Computed values

At the G0W0@ωB97X-D3(BJ)//ωB97X-D3(BJ) level, gaseous ZrCl(NH2)2 (name: diamidochlorozirconium) (remark: not checked against measurements) shows a binding energy of occupied level 1 (counted from the highest, with levels of like energy grouped) of 6.5 eV, a binding energy of occupied level 2 (counted from the highest, with levels of like energy grouped) of 10.0 eV, a binding energy of occupied level 3 (counted from the highest, with levels of like energy grouped) of 10.2 eV, a binding energy of occupied level 4 (counted from the highest, with levels of like energy grouped) of 11.4 eV, a binding energy of occupied level 5 (counted from the highest, with levels of like energy grouped) of 12.1 eV and a binding energy of occupied level 6 (counted from the highest, with levels of like energy grouped) of 13.1 eV. According to G0W0@ωB97X-D3(BJ)//ωB97X-D3(BJ), gaseous ZnMe2(thf) (name: dimethyl(tetrahydrofuran)zinc) has a binding energy of occupied level 1 (counted from the highest, with levels of like energy grouped) of 8.9 eV. According to G0W0@ωB97X-D3(BJ)//ωB97X-D3(BJ), gaseous B(OH) (name: hydroxoboron) has a binding energy of occupied level 1 (counted from the highest, with levels of like energy grouped) of 9.9 eV, a binding energy of occupied level 2 (counted from the highest, with levels of like energy grouped) of 15.2 eV and a binding energy of occupied level 3 (counted from the highest, with levels of like energy grouped) of 16.2 eV. At the G0W0@ωB97X-D3(BJ)//ωB97X-D3(BJ) level, gaseous HNsBu2 (name: di-sec-butylamine) shows a binding energy of occupied level 1 (counted from the highest, with levels of like energy grouped) of 8.6 eV, a binding energy of occupied level 2 (counted from the highest, with levels of like energy grouped) of 11.3 eV, a binding energy of occupied level 3 (counted from the highest, with levels of like energy grouped) of 11.6 eV, a binding energy of occupied level 4 (counted from the highest, with levels of like energy grouped) of 11.9 eV, a binding energy of occupied level 5 (counted from the highest, with levels of like energy grouped) of 12.1 eV and a binding energy of occupied level 6 (counted from the highest, with levels of like energy grouped) of 12.2 eV. According to G0W0@ωB97X-D3(BJ)//ωB97X-D3(BJ), gaseous P(tBu) (name: (tert-butyl)phosphorus) (remark: not checked against measurements) has a binding energy of occupied level 1 (counted from the highest, with levels of like energy grouped) of 8.9 eV, a binding energy of occupied level 2 (counted from the highest, with levels of like energy grouped) of 10.0 eV, a binding energy of occupied level 3 (counted from the highest, with levels of like energy grouped) of 10.5 eV, a binding energy of occupied level 4 (counted from the highest, with levels of like energy grouped) of 12.2 eV, a binding energy of occupied level 5 (counted from the highest, with levels of like energy grouped) of 13.4 eV and a binding energy of occupied level 6 (counted from the highest, with levels of like energy grouped) of 14.0 eV. According to G0W0@ωB97X-D3(BJ)//ωB97X-D3(BJ), gaseous YMe2(OH) (name: hydroxodimethylyttrium) (remark: not checked against measurements) has a binding energy of occupied level 1 (counted from the highest, with levels of like energy grouped) of 8.5 eV, a binding energy of occupied level 2 (counted from the highest, with levels of like energy grouped) of 9.1 eV, a binding energy of occupied level 3 (counted from the highest, with levels of like energy grouped) of 11.4 eV, a binding energy of occupied level 4 (counted from the highest, with levels of like energy grouped) of 13.0 eV, a binding energy of occupied level 5 (counted from the highest, with levels of like energy grouped) of 15.8 eV and a binding energy of occupied level 6 (counted from the highest, with levels of like energy grouped) of 20.8 eV. According to G0W0@ωB97X-D3(BJ)//ωB97X-D3(BJ), gaseous B(AsH3) (name: (arsine)boron) (remark: not checked against measurements) has a binding energy of occupied level 1 (counted from the highest, with levels of like energy grouped) of 7.0 eV, a binding energy of occupied level 2 (counted from the highest, with levels of like energy grouped) of 8.8 eV, a binding energy of occupied level 3 (counted from the highest, with levels of like energy grouped) of 9.4 eV, a binding energy of occupied level 4 (counted from the highest, with levels of like energy grouped) of 13.5 eV, a binding energy of occupied level 5 (counted from the highest, with levels of like energy grouped) of 14.0 eV and a binding energy of occupied level 6 (counted from the highest, with levels of like energy grouped) of 14.3 eV. At the G0W0@ωB97X-D3(BJ)//ωB97X-D3(BJ) level, gaseous SnMe2 (name: dimethyltin) shows a binding energy of occupied level 1 (counted from the highest, with levels of like energy grouped) of 8.1 eV. According to G0W0@ωB97X-D3(BJ)//ωB97X-D3(BJ), gaseous W(OMe)4 (name: tetramethoxotungsten) (remark: not checked against measurements) has a binding energy of occupied level 1 (counted from the highest, with levels of like energy grouped) of 6.7 eV, a binding energy of occupied level 2 (counted from the highest, with levels of like energy grouped) of 10.0 eV, a binding energy of occupied level 3 (counted from the highest, with levels of like energy grouped) of 10.4 eV, a binding energy of occupied level 4 (counted from the highest, with levels of like energy grouped) of 10.9 eV, a binding energy of occupied level 5 (counted from the highest, with levels of like energy grouped) of 11.0 eV and a binding energy of occupied level 6 (counted from the highest, with levels of like energy grouped) of 11.6 eV. At the G0W0@ωB97X-D3(BJ)//ωB97X-D3(BJ) level, gaseous NbO2(OH) (name: hydroxodioxoniobium) (remark: not checked against measurements) shows a binding energy of occupied level 1 (counted from the highest, with levels of like energy grouped) of 10.7 eV, a binding energy of occupied level 2 (counted from the highest, with levels of like energy grouped) of 11.3 eV, a binding energy of occupied level 3 (counted from the highest, with levels of like energy grouped) of 11.6 eV, a binding energy of occupied level 4 (counted from the highest, with levels of like energy grouped) of 12.2 eV, a binding energy of occupied level 5 (counted from the highest, with levels of like energy grouped) of 12.9 eV and a binding energy of occupied level 6 (counted from the highest, with levels of like energy grouped) of 13.3 eV. According to G0W0@ωB97X-D3(BJ)//ωB97X-D3(BJ), gaseous Si(iBu)F2 (name: difluoro(isobutyl)silicon) (remark: not checked against measurements) has a binding energy of occupied level 1 (counted from the highest, with levels of like energy grouped) of 8.8 eV, a binding energy of occupied level 2 (counted from the highest, with levels of like energy grouped) of 11.7 eV, a binding energy of occupied level 3 (counted from the highest, with levels of like energy grouped) of 12.3 eV, a binding energy of occupied level 4 (counted from the highest, with levels of like energy grouped) of 13.2 eV, a binding energy of occupied level 5 (counted from the highest, with levels of like energy grouped) of 13.5 eV and a binding energy of occupied level 6 (counted from the highest, with levels of like energy grouped) of 13.6 eV. At the G0W0@ωB97X-D3(BJ)//ωB97X-D3(BJ) level, gaseous Te(NH2)(NHtBu) (name: amido(tert-butylamido)tellurium) shows a binding energy of occupied level 1 (counted from the highest, with levels of like energy grouped) of 7.9 eV. According to G0W0@ωB97X-D3(BJ)//ωB97X-D3(BJ), gaseous SiHClBrI (name: bromochloroiodosilane) has a binding energy of occupied level 1 (counted from the highest, with levels of like energy grouped) of 10.3 eV, a binding energy of occupied level 2 (counted from the highest, with levels of like energy grouped) of 11.3 eV, a binding energy of occupied level 3 (counted from the highest, with levels of like energy grouped) of 12.2 eV, a binding energy of occupied level 4 (counted from the highest, with levels of like energy grouped) of 13.6 eV, a binding energy of occupied level 5 (counted from the highest, with levels of like energy grouped) of 14.1 eV and a binding energy of occupied level 6 (counted from the highest, with levels of like energy grouped) of 14.5 eV. According to G0W0@ωB97X-D3(BJ)//ωB97X-D3(BJ), gaseous SnH3(SH) (name: trihydrido(sulfanyl)tin) has a binding energy of occupied level 1 (counted from the highest, with levels of like energy grouped) of 9.8 eV. According to G0W0@ωB97X-D3(BJ)//ωB97X-D3(BJ), gaseous TiCl3(NH2) (name: amidotrichlorotitanium) (remark: not checked against measurements) has a binding energy of occupied level 1 (counted from the highest, with levels of like energy grouped) of 10.8 eV, a binding energy of occupied level 2 (counted from the highest, with levels of like energy grouped) of 11.5 eV, a binding energy of occupied level 3 (counted from the highest, with levels of like energy grouped) of 12.1 eV, a binding energy of occupied level 4 (counted from the highest, with levels of like energy grouped) of 12.2 eV, a binding energy of occupied level 5 (counted from the highest, with levels of like energy grouped) of 12.6 eV and a binding energy of occupied level 6 (counted from the highest, with levels of like energy grouped) of 12.7 eV. At the G0W0@ωB97X-D3(BJ)//ωB97X-D3(BJ) level, gaseous tfac (name: the neutral radical of the trifluoroacetylacetonato ligand) (remark: not checked against measurements) shows a binding energy of occupied level 1 (counted from the highest, with levels of like energy grouped) of 10.7 eV, a binding energy of occupied level 2 (counted from the highest, with levels of like energy grouped) of 10.9 eV, a binding energy of occupied level 3 (counted from the highest, with levels of like energy grouped) of 10.9 eV, a binding energy of occupied level 4 (counted from the highest, with levels of like energy grouped) of 11.5 eV, a binding energy of occupied level 5 (counted from the highest, with levels of like energy grouped) of 11.8 eV and a binding energy of occupied level 6 (counted from the highest, with levels of like energy grouped) of 13.3 eV. According to G0W0@ωB97X-D3(BJ)//ωB97X-D3(BJ), gaseous Cr(CO)4(PMe3) (name: tetracarbonyl(trimethylphosphine)chromium) (remark: not checked against measurements) has a binding energy of occupied level 1 (counted from the highest, with levels of like energy grouped) of 7.1 eV, a binding energy of occupied level 2 (counted from the highest, with levels of like energy grouped) of 7.3 eV, a binding energy of occupied level 3 (counted from the highest, with levels of like energy grouped) of 10.1 eV, a binding energy of occupied level 4 (counted from the highest, with levels of like energy grouped) of 12.5 eV, a binding energy of occupied level 5 (counted from the highest, with levels of like energy grouped) of 13.3 eV and a binding energy of occupied level 6 (counted from the highest, with levels of like energy grouped) of 13.3 eV. At the G0W0@ωB97X-D3(BJ)//ωB97X-D3(BJ) level, gaseous Ti(CF3)Cl3 (name: trichloro(trifluoromethyl)titanium) (remark: not checked against measurements) shows a binding energy of occupied level 1 (counted from the highest, with levels of like energy grouped) of 11.6 eV, a binding energy of occupied level 2 (counted from the highest, with levels of like energy grouped) of 12.3 eV, a binding energy of occupied level 3 (counted from the highest, with levels of like energy grouped) of 12.8 eV, a binding energy of occupied level 4 (counted from the highest, with levels of like energy grouped) of 13.2 eV, a binding energy of occupied level 5 (counted from the highest, with levels of like energy grouped) of 13.3 eV and a binding energy of occupied level 6 (counted from the highest, with levels of like energy grouped) of 13.8 eV. At the G0W0@ωB97X-D3(BJ)//ωB97X-D3(BJ) level, gaseous CH2I (name: iodomethyl radical) (remark: not checked against measurements) shows a binding energy of occupied level 1 (counted from the highest, with levels of like energy grouped) of 8.5 eV, a binding energy of occupied level 2 (counted from the highest, with levels of like energy grouped) of 10.0 eV, a binding energy of occupied level 3 (counted from the highest, with levels of like energy grouped) of 10.4 eV, a binding energy of occupied level 4 (counted from the highest, with levels of like energy grouped) of 11.6 eV, a binding energy of occupied level 5 (counted from the highest, with levels of like energy grouped) of 13.1 eV and a binding energy of occupied level 6 (counted from the highest, with levels of like energy grouped) of 13.4 eV. According to G0W0@ωB97X-D3(BJ)//ωB97X-D3(BJ), gaseous InO(OH) (name: hydroxooxoindium) has a binding energy of occupied level 1 (counted from the highest, with levels of like energy grouped) of 9.7 eV. According to G0W0@ωB97X-D3(BJ)//ωB97X-D3(BJ), gaseous BiH2 (name: bismuth dihydride) (remark: not checked against measurements) has a binding energy of occupied level 1 (counted from the highest, with levels of like energy grouped) of 8.4 eV, a binding energy of occupied level 2 (counted from the highest, with levels of like energy grouped) of 10.3 eV, a binding energy of occupied level 3 (counted from the highest, with levels of like energy grouped) of 10.6 eV, a binding energy of occupied level 4 (counted from the highest, with levels of like energy grouped) of 11.7 eV, a binding energy of occupied level 5 (counted from the highest, with levels of like energy grouped) of 18.6 eV and a binding energy of occupied level 6 (counted from the highest, with levels of like energy grouped) of 19.4 eV. According to G0W0@ωB97X-D3(BJ)//ωB97X-D3(BJ), gaseous EtPO3H2 (name: ethylphosphonic acid) has a binding energy of occupied level 1 (counted from the highest, with levels of like energy grouped) of 11.1 eV, a binding energy of occupied level 2 (counted from the highest, with levels of like energy grouped) of 11.2 eV, a binding energy of occupied level 3 (counted from the highest, with levels of like energy grouped) of 12.6 eV, a binding energy of occupied level 4 (counted from the highest, with levels of like energy grouped) of 12.8 eV, a binding energy of occupied level 5 (counted from the highest, with levels of like energy grouped) of 13.3 eV and a binding energy of occupied level 6 (counted from the highest, with levels of like energy grouped) of 13.4 eV. According to G0W0@ωB97X-D3(BJ)//ωB97X-D3(BJ), gaseous SiCl3(OiPr) (name: trichloro(isopropoxy)silane) has a binding energy of occupied level 1 (counted from the highest, with levels of like energy grouped) of 11.3 eV, a binding energy of occupied level 2 (counted from the highest, with levels of like energy grouped) of 11.8 eV, a binding energy of occupied level 3 (counted from the highest, with levels of like energy grouped) of 12.0 eV, a binding energy of occupied level 4 (counted from the highest, with levels of like energy grouped) of 12.3 eV, a binding energy of occupied level 5 (counted from the highest, with levels of like energy grouped) of 12.9 eV and a binding energy of occupied level 6 (counted from the highest, with levels of like energy grouped) of 12.9 eV. According to G0W0@ωB97X-D3(BJ)//ωB97X-D3(BJ), gaseous SnMe(NMe2)2 (name: bis(dimethylamido)(methyl)tin) (remark: not checked against measurements) has a binding energy of occupied level 1 (counted from the highest, with levels of like energy grouped) of 7.0 eV, a binding energy of occupied level 2 (counted from the highest, with levels of like energy grouped) of 7.7 eV, a binding energy of occupied level 3 (counted from the highest, with levels of like energy grouped) of 8.3 eV, a binding energy of occupied level 4 (counted from the highest, with levels of like energy grouped) of 8.4 eV, a binding energy of occupied level 5 (counted from the highest, with levels of like energy grouped) of 9.2 eV and a binding energy of occupied level 6 (counted from the highest, with levels of like energy grouped) of 10.3 eV. According to G0W0@ωB97X-D3(BJ)//ωB97X-D3(BJ), gaseous Ta(OMe)2 (name: dimethoxotantalum) (remark: not checked against measurements; a ground state's spin is unsure) has a binding energy of occupied level 1 (counted from the highest, with levels of like energy grouped) of 6.5 eV, a binding energy of occupied level 2 (counted from the highest, with levels of like energy grouped) of 7.1 eV, a binding energy of occupied level 3 (counted from the highest, with levels of like energy grouped) of 7.3 eV, a binding energy of occupied level 4 (counted from the highest, with levels of like energy grouped) of 10.9 eV, a binding energy of occupied level 5 (counted from the highest, with levels of like energy grouped) of 11.7 eV and a binding energy of occupied level 6 (counted from the highest, with levels of like energy grouped) of 14.9 eV. According to G0W0@ωB97X-D3(BJ)//ωB97X-D3(BJ), gaseous SiF2(OSiH3) (name: difluoro(siloxo)silicon) (remark: not checked against measurements) has a binding energy of occupied level 1 (counted from the highest, with levels of like energy grouped) of 9.9 eV, a binding energy of occupied level 2 (counted from the highest, with levels of like energy grouped) of 12.6 eV, a binding energy of occupied level 3 (counted from the highest, with levels of like energy grouped) of 12.8 eV, a binding energy of occupied level 4 (counted from the highest, with levels of like energy grouped) of 14.7 eV, a binding energy of occupied level 5 (counted from the highest, with levels of like energy grouped) of 14.7 eV and a binding energy of occupied level 6 (counted from the highest, with levels of like energy grouped) of 15.8 eV. According to G0W0@ωB97X-D3(BJ)//ωB97X-D3(BJ), gaseous IrO2(OH)2 (name: dihydroxodioxoiridium) (remark: not checked against measurements) has a binding energy of occupied level 1 (counted from the highest, with levels of like energy grouped) of 9.5 eV, a binding energy of occupied level 2 (counted from the highest, with levels of like energy grouped) of 10.7 eV, a binding energy of occupied level 3 (counted from the highest, with levels of like energy grouped) of 10.9 eV, a binding energy of occupied level 4 (counted from the highest, with levels of like energy grouped) of 12.1 eV, a binding energy of occupied level 5 (counted from the highest, with levels of like energy grouped) of 12.5 eV and a binding energy of occupied level 6 (counted from the highest, with levels of like energy grouped) of 13.1 eV. According to G0W0@ωB97X-D3(BJ)//ωB97X-D3(BJ), gaseous Zr(NEt2)2 (name: bis(diethylamido)zirconium) (remark: not checked against measurements; a ground state's spin is unsure; spin-contaminated) has a binding energy of occupied level 1 (counted from the highest, with levels of like energy grouped) of 5.4 eV, a binding energy of occupied level 2 (counted from the highest, with levels of like energy grouped) of 5.5 eV, a binding energy of occupied level 3 (counted from the highest, with levels of like energy grouped) of 8.1 eV, a binding energy of occupied level 4 (counted from the highest, with levels of like energy grouped) of 8.5 eV, a binding energy of occupied level 5 (counted from the highest, with levels of like energy grouped) of 10.4 eV and a binding energy of occupied level 6 (counted from the highest, with levels of like energy grouped) of 10.7 eV. According to G0W0@ωB97X-D3(BJ)//ωB97X-D3(BJ), gaseous Se(OMe) (name: methoxoselenium) (remark: not checked against measurements) has a binding energy of occupied level 1 (counted from the highest, with levels of like energy grouped) of 8.9 eV, a binding energy of occupied level 2 (counted from the highest, with levels of like energy grouped) of 9.3 eV, a binding energy of occupied level 3 (counted from the highest, with levels of like energy grouped) of 9.6 eV, a binding energy of occupied level 4 (counted from the highest, with levels of like energy grouped) of 11.7 eV, a binding energy of occupied level 5 (counted from the highest, with levels of like energy grouped) of 12.7 eV and a binding energy of occupied level 6 (counted from the highest, with levels of like energy grouped) of 12.7 eV. According to G0W0@ωB97X-D3(BJ)//ωB97X-D3(BJ), gaseous AlEt (name: ethylaluminium) has a binding energy of occupied level 1 (counted from the highest, with levels of like energy grouped) of 7.7 eV. At the G0W0@ωB97X-D3(BJ)//ωB97X-D3(BJ) level, gaseous SiH2(NEt2)2 (name: bis(diethylamino)silane (BDEAS)) shows a binding energy of occupied level 1 (counted from the highest, with levels of like energy grouped) of 8.1 eV, a binding energy of occupied level 2 (counted from the highest, with levels of like energy grouped) of 8.6 eV, a binding energy of occupied level 3 (counted from the highest, with levels of like energy grouped) of 11.6 eV, a binding energy of occupied level 4 (counted from the highest, with levels of like energy grouped) of 11.7 eV, a binding energy of occupied level 5 (counted from the highest, with levels of like energy grouped) of 12.3 eV and a binding energy of occupied level 6 (counted from the highest, with levels of like energy grouped) of 12.8 eV. According to G0W0@ωB97X-D3(BJ)//ωB97X-D3(BJ), gaseous TiCl(NMe2)2 (name: chlorobis(dimethylamido)titanium) (remark: not checked against measurements) has a binding energy of occupied level 1 (counted from the highest, with levels of like energy grouped) of 7.1 eV, a binding energy of occupied level 2 (counted from the highest, with levels of like energy grouped) of 8.6 eV, a binding energy of occupied level 3 (counted from the highest, with levels of like energy grouped) of 8.9 eV, a binding energy of occupied level 4 (counted from the highest, with levels of like energy grouped) of 10.8 eV, a binding energy of occupied level 5 (counted from the highest, with levels of like energy grouped) of 11.1 eV and a binding energy of occupied level 6 (counted from the highest, with levels of like energy grouped) of 11.6 eV.